Calculated properties

| compound | space group | functional | remark | formation energy per atom [eV/atom] |
|---|---|---|---|---|
| La2OS2 | P2_1/c, no. 14 | PBEsol+D3(BJ) | doubtful: it includes the strain energy of another functional's geometry | -2.84 |